Computed values

Q: What does SevenNet-l3i5+D3(BJ) (machine-learned potential) give for AlInGa2S6 (R3, #146) (+3% strain along [11-20], no Poisson relaxation)?
A: The strain-induced change in total energy is 7.031 meV per atom and the uniaxial tensile stress (negative in compression) is 3.801 GPa.